At the r2SCAN+rVV10 level, Rh single atom on pristine 1H-phase MoTe2 monolayer, free-standing (at the transition state for crossing the sheet) shows a deformation energy of the sheet of 2.76 eV.
According to HSE06 hybrid DFT, an O vacancy holding two H in amorphous In-Ga-Zn oxide (In:Ga:Zn = 1:2:1) (remark: a learned potential made the glass; not checked against measurements; the RPA puts such levels lower in energy) has a standard deviation over sites of the transition level (+2/0) of 0.18 eV and a standard deviation over sites of the transition level (+2/0, after any downhill hop at each charge) of 0.22 eV.